Calculated properties

1. Li2RhGa in F-43m, +2.4% biaxial strain in the (001) plane, other dimensions held: MACE-MPA-0 (machine-learned potential) strain energy 7.612 meV/atom, mean in-plane stress (negative in compression) 3.561 GPa
2. InSiTe₃ in P3̄1m, no. 162, (0001)-plane biaxial strain: -0.5%: SevenNet-l3i5+D3(BJ) (machine-learned potential) strain energy 0.342 meV/atom, mean in-plane stress (negative in compression) -0.361 GPa
3. α2-trititanium aluminide, +2.4% biaxial (101̄0) strain at constant perpendicular cell length: DFT-PBEsol strain energy 15.86 meV/atom, mean in-plane stress (negative in compression) 6.256 GPa
4. CoPt2Cu3 in Pmmm, +0.5% biaxial strain in the (001) plane: PET-OMat-S (machine-learned potential) strain energy 0.612 meV/atom, mean in-plane stress (negative in compression) 1.497 GPa